When CaAlSiO4(OH) (space group P212121) is calculated with DFT-r2SCAN, the stiffness matrix element C11 is 279 GPa, the stiffness matrix element C12 is 58.9 GPa, the stiffness matrix element C13 is 89.2 GPa, the stiffness matrix element C22 is 247 GPa, the stiffness matrix element C23 is 84.6 GPa and the stiffness matrix element C33 is 345 GPa.

We ran DFT-r2SCAN on the Sc-Hf-Rh compound ScHf2Rh (space group Immm, No. 71) and found that its DOS at the Fermi level is 0.62 per eV per atom.

When the Rh-Ir-Al compound RhIrAl4 (space group C2/m, No. 12) is calculated with DFT-r2SCAN, the ρλ product along the least favorable axis is 46.7 ×10⁻¹⁶ Ω m².

When Tl2RaO2 (space group R-3m) is calculated with r²SCAN+rVV10, the E above hull is 14 meV atom⁻¹, the atomization energy per atom is 3.85 eV per atom, the D_calc is 9.59 g/cm^3 and the formation energy with SOC is -1.392 eV per atom.